Computed values

[DFT-r2SCAN] ZnWN2 [#194]: volume = 11 Å³ per atom